First-principles data

Compound & Space group & Theory & Calculated widest gap near the Fermi level [eV] & Calculated gap between filled and empty levels [eV] \\
\hline
monoclinic KFeSe$_2$ & C2/c, monoclinic & DFT (LDA) & 0.424 & 0.424 \\